Simulation summary

Calculations on NaCa15Y31GeO64 (Cm) with r²SCAN yield a magnetic moment per atom of 0.00 μB/atom.

Calculations on ilmenite-type MgSiO3 with r²SCAN yield a magnetic moment per atom of 0.00 μB/atom.